DFT results

InGaSTe2 (space group Cc, no. 9) by r2SCAN+D3(BJ)-ATM -> calculated band gap E_g 1.70 eV
Hf4CN3 (space group Cmmm, no. 65) by PBEsol -> Debye characteristic temperature from elastic data 532.9 K
AgMnInS3 (space group P1) by PBEsol -> bulk modulus B_0 62 GPa
SrSc2O4 (space group Fd-3m, no. 227) by r2SCAN (remark: without LO-TO splitting) -> highest-frequency Γ mode without LO–TO splitting 639 1/cm
AgCuMgSiSe4 (space group I-4, no. 82) by PBEsol -> Debye characteristic temperature from elastic data 233.1 K
Pb4GeSn3 (space group Amm2, no. 38), -2.4% biaxial strain parallel to (010) by r2SCAN -> DOS within ~0.2 eV of E_F 0.147 states/eV per atom, E(ε) − E(0) 9.820 meV atom⁻¹, half-trace of the in-plane stress tensor (compression negative) -1.755 GPa
SnSiGe2 (space group Pm, no. 6) by PBEsol -> ΔE_f 0.08 eV per atom
Hg2CdSeTe2 (space group Cm, no. 8) by PBEsol -> lowest optical phonon frequency at Γ (imaginary shown as negative) 22.11 1/cm, orientation-averaged phonon thermal conductivity at 300 K 1.165 W/m·K, average κ_L at 300 K (isotopically pure) 1.167 W/m·K
Pb2CdSe3 (space group P-3m1, no. 164) by PBEsol -> elastic constant C13 46.96 GPa, elastic constant C33 82.24 GPa, elastic constant C44 30.85 GPa, Poisson's ratio ν_H in the Hill approximation 0.323, aggregate compressional wave velocity V_P 3.368 km s⁻¹, transverse sound velocity v_t of the polycrystalline aggregate 1.723 km s⁻¹
Cu2Ga2Ge (space group P-3m1) by HISS -> cell volume per atom 15.7 Å³ per atom
NbTi2C2N (space group P3m1, no. 156), with the lattice vectors of HfTi2C2N by vdW-DF3-opt2 -> DOS within ~0.2 eV of E_F 0.352 states/eV per atom
ZrNiAl (space group P63/mmc) by PET-OMat-S (machine-learned potential) (remark: without LO-TO splitting) -> highest-frequency Γ mode without LO–TO splitting 349 1/cm
La2PtSe (space group R-3m, no. 166) by HSE06 -> cell volume per atom 28.5 Å³ per atom
BaCaMo4O8 (space group Amm2, no. 38) by r2SCAN -> DOS within ~0.4 eV of E_F 0.303 states/eV per atom, maximum zone-centre phonon frequency ω_max of the modelled cell 609.6 1/cm, excess enthalpy over a mechanical mixture of Cmcm CaMo2O4 and Cmcm BaMo2O4 2.326 meV atom⁻¹
alpha-TeO2 (space group P41212), -3% biaxial strain in the (110) plane, other dimensions held by HISS -> calculated band gap E_g 4.61 eV [lab value: unstrained TeO2 (α, P41212): optical gap 3.75 eV]
LaTaNi2Ge2 (space group P-3m1) by MACE-MPA-0 (machine-learned potential) -> elastic constant C44 59.65 GPa, Poisson's ratio ν_H in the Hill approximation 0.281, aggregate compressional wave velocity V_P 4.647 km s⁻¹, transverse sound velocity v_t of the polycrystalline aggregate 2.563 km s⁻¹, Debye characteristic temperature from elastic data 324.8 K
CuAlSO (space group P2/m, no. 10) by r2SCAN -> cell volume per atom 13.1 Å³ per atom
Sc2Ag2AlGa (space group Amm2) by rVV10 -> calculated band gap E_g 0.00 eV
InAlPSb (space group P2221, no. 17), with the lattice vectors of InAlAsSb by r2SCAN -> lowest optical phonon frequency at Γ (imaginary shown as negative) 56.96 1/cm
AlPOSe3 (space group P1) by MACE-MPA-0+D3(BJ) (machine-learned potential) -> ΔE_f -0.87 eV per atom
Pt3SeS3Te2 (space group P3m1), -2.4% biaxial strain in the (0001) plane by MS-PBEl -> calculated band gap E_g 0.00 eV
Ti2TaAl (space group Fm-3m, no. 225) by PBEsol -> Debye characteristic temperature from elastic data 355.4 K
Ag2InAlTe2Se2 (space group P1, no. 1) by MACE-MPA-0 (machine-learned potential) (remark: without LO-TO splitting) -> highest-frequency Γ mode without LO–TO splitting 306 1/cm
Lu2TeS (space group R-3m, no. 166) by SevenNet-l3i5 (machine-learned potential) -> elastic constant C44 44.61 GPa, Poisson's ratio ν_H in the Hill approximation 0.305, aggregate compressional wave velocity V_P 3.705 km s⁻¹, transverse sound velocity v_t of the polycrystalline aggregate 1.964 km s⁻¹, Debye characteristic temperature from elastic data 227.8 K
delta-Pd2Al3 by PBEsol -> cell volume per atom 15.8 Å³ per atom
wurtzite SiC, +2.4% uniaxial strain parallel to [1-100] by Tersoff (force field) -> E(ε) − E(0) 8.264 meV atom⁻¹, uniaxial stress (+ tensile, − compressive) 10.63 GPa
Mg3Zn2Se2Te3 (space group R3m, no. 160), +1% biaxial strain parallel to (10-10) by r2SCAN -> calculated band gap E_g 1.32 eV
Sc4AsSb2Bi (space group P2/m, no. 10) by PET-OMAD-S (machine-learned potential) -> shear modulus (VRH average) 37.91 GPa, aggregate Young's modulus Y (VRH) 96.86 GPa, Poisson's ratio ν_H in the Hill approximation 0.278, aggregate compressional wave velocity V_P 4.456 km s⁻¹, transverse sound velocity v_t of the polycrystalline aggregate 2.473 km s⁻¹, Debye characteristic temperature from elastic data 285.6 K
Li6YLuBi4 (space group C2/m, no. 12) by HISS -> calculated band gap E_g 0.31 eV
TiAl3-type TaPd3, +3% equibiaxial strain in (001), other strain components zero by r2SCAN -> DOS within ~0.2 eV of E_F 0.372 states/eV per atom, average electron speed at the Fermi level 5.254 10⁵ m/s, E(ε) − E(0) 40.19 meV atom⁻¹, half-trace of the in-plane stress tensor (compression negative) 13.00 GPa
Ti2Pt2GeSi (space group P-4m2, no. 115), +2.4% biaxial strain parallel to (001) by PBEsol -> E(ε) − E(0) 11.77 meV atom⁻¹, half-trace of the in-plane stress tensor (compression negative) 4.810 GPa
BeZn2S3 (space group R3m) by PBEsol -> Debye characteristic temperature from elastic data 417.4 K